Computed values

DFT-r2SCAN predicts that LaZrTiIr$_2$ [No. 119] has an absorption of a small sphere in water (400 to 700 nm) of 14 μm²/μm³ and an absorption of a small sphere in water (700 to 1350 nm) of 5.5 μm²/μm³. DFT-r2SCAN predicts that TbGa$_6$ [No. 125] has an absorption of a small sphere in water (400 to 700 nm) of 7.8 μm²/μm³ and an absorption of a small sphere in water (700 to 1350 nm) of 2.6 μm²/μm³. DFT-r2SCAN gives Zr2PtAl2 [P4/mbm] an absorption of a small sphere in water (400 to 700 nm) of 13 μm²/μm³ and an absorption of a small sphere in water (700 to 1350 nm) of 3.7 μm²/μm³. DFT-r2SCAN gives SrPt$_4$Si$_{12}$ [No. 204] an absorption of a small sphere in water (400 to 700 nm) of 18 μm²/μm³ and an absorption of a small sphere in water (700 to 1350 nm) of 5.1 μm²/μm³. DFT-r2SCAN predicts that Nb$_5$In$_2$ [No. 12] has an absorption of a small sphere in water (400 to 700 nm) of 12 μm²/μm³ and an absorption of a small sphere in water (700 to 1350 nm) of 4.1 μm²/μm³. DFT-r2SCAN predicts that Y$_6$Pd$_5$Sn [No. 65] has an absorption of a small sphere in water (400 to 700 nm) of 27 μm²/μm³ and an absorption of a small sphere in water (700 to 1350 nm) of 7.8 μm²/μm³. DFT-r2SCAN predicts that CaYGa$_4$ [No. 191] has an absorption of a small sphere in water (400 to 700 nm) of 15 μm²/μm³ and an absorption of a small sphere in water (700 to 1350 nm) of 6.1 μm²/μm³. DFT-r2SCAN gives BaAuIn [No. 189] an absorption of a small sphere in water (400 to 700 nm) of 23 μm²/μm³ and an absorption of a small sphere in water (700 to 1350 nm) of 6.1 μm²/μm³. DFT-r2SCAN gives Zr$_4$Pd$_7$Ga$_6$ [No. 229] an absorption of a small sphere in water (400 to 700 nm) of 15 μm²/μm³ and an absorption of a small sphere in water (700 to 1350 nm) of 6.2 μm²/μm³. DFT-r2SCAN gives Ti$_3$Mn$_2$Rh [No. 123] an absorption of a small sphere in water (400 to 700 nm) of 9.3 μm²/μm³ and an absorption of a small sphere in water (700 to 1350 nm) of 4.0 μm²/μm³. DFT-r2SCAN predicts that Co2Cu [P-3m1] has an absorption of a small sphere in water (400 to 700 nm) of 15 μm²/μm³ and an absorption of a small sphere in water (700 to 1350 nm) of 3.6 μm²/μm³. DFT-r2SCAN gives CrRh5Zn2 [I4/mmm] an absorption of a small sphere in water (400 to 700 nm) of 9.2 μm²/μm³ and an absorption of a small sphere in water (700 to 1350 nm) of 2.8 μm²/μm³. DFT-r2SCAN predicts that Mg6Pd2Cu [P-3m1] has an absorption of a small sphere in water (400 to 700 nm) of 21 μm²/μm³ and an absorption of a small sphere in water (700 to 1350 nm) of 3.8 μm²/μm³. DFT-r2SCAN predicts that CaAl2Si2 [P-3m1] has an absorption of a small sphere in water (400 to 700 nm) of 5.0 μm²/μm³ and an absorption of a small sphere in water (700 to 1350 nm) of 0.90 μm²/μm³. r²SCAN+rVV10 predicts that HfSe$_5$ [No. 63] has an absorption of a small sphere in water (400 to 700 nm) of 18 μm²/μm³ and an absorption of a small sphere in water (700 to 1350 nm) of 3.3 μm²/μm³. DFT-r2SCAN gives HfNiGa$_2$ [No. 63] an absorption of a small sphere in water (400 to 700 nm) of 13 μm²/μm³ and an absorption of a small sphere in water (700 to 1350 nm) of 4.1 μm²/μm³. DFT-r2SCAN predicts that LaPd$_2$Si$_2$ [No. 139] has an absorption of a small sphere in water (400 to 700 nm) of 26 μm²/μm³ and an absorption of a small sphere in water (700 to 1350 nm) of 6.7 μm²/μm³. DFT-r2SCAN predicts that CaRh$_3$Ge$_2$ [No. 191] has an absorption of a small sphere in water (400 to 700 nm) of 22 μm²/μm³ and an absorption of a small sphere in water (700 to 1350 nm) of 3.6 μm²/μm³. DFT-r2SCAN gives Sr$_2$Cu$_4$BiAs$_3$ [No. 115] an absorption of a small sphere in water (400 to 700 nm) of 14 μm²/μm³ and an absorption of a small sphere in water (700 to 1350 nm) of 8.9 μm²/μm³. DFT-r2SCAN predicts that Hf$_2$Pd$_3$Cu$_2$ [No. 12] has an absorption of a small sphere in water (400 to 700 nm) of 12 μm²/μm³ and an absorption of a small sphere in water (700 to 1350 nm) of 4.7 μm²/μm³. DFT-r2SCAN gives ZrCoRhSn [F-43m] an absorption of a small sphere in water (400 to 700 nm) of 8.1 μm²/μm³ and an absorption of a small sphere in water (700 to 1350 nm) of 2.3 μm²/μm³. DFT-r2SCAN gives CoGa2Al6 [P-62m] an absorption of a small sphere in water (400 to 700 nm) of 6.0 μm²/μm³ and an absorption of a small sphere in water (700 to 1350 nm) of 2.8 μm²/μm³. r²SCAN+rVV10 predicts that Y$_6$BiP$_2$Te$_3$ [No. 12] has an absorption of a small sphere in water (400 to 700 nm) of 12 μm²/μm³ and an absorption of a small sphere in water (700 to 1350 nm) of 12 μm²/μm³. DFT-r2SCAN gives Sr$_2$Ag$_2$Sn$_3$ [No. 12] an absorption of a small sphere in water (400 to 700 nm) of 19 μm²/μm³ and an absorption of a small sphere in water (700 to 1350 nm) of 6.1 μm²/μm³.